According to one-shot HSE06 on r²SCAN+rVV10 orbitals and geometries, a free-standing (100) film of 6 cation layers cut from antipolar orthorhombic (Pbca) Hf0.5Zr0.5O2 (indexed on a 10.0 × 5.2 × 5.1 Å cell, Hf and Zr in alternate planes, with 2 NH3 taken up on each face per 27 Å² cell) (remark: not checked against measurements; the bare film is only metastable; sensitive to the arrangement of H) has a change in ionization potential relative to the bare film (from the bulk VBM, averaged over both surfaces) of -3.21 eV.
According to one-shot HSE06 on r²SCAN+rVV10 orbitals and geometries, a T-phase (P42/nmc) ZrO2 (101) film with 6 layers of metal ions and vacuum on both sides (orientation given for a 3.6 × 3.6 × 5.2 Å bulk cell, each surface carrying 2 adsorbed H2O per 45 Å²) (remark: not checked against measurements; sensitive to the arrangement of H) has a change in ionization potential relative to the bare film (from the bulk VBM, averaged over both surfaces) of -0.60 eV.